At the HSE12 level, MoNb₅N₆ (P-31m) (remark: doubtful: it includes the strain energy of another functional's geometry) shows a ΔE_mix vs. P63/mmc MoN and P63/mmc NbN of -11.47 meV per atom.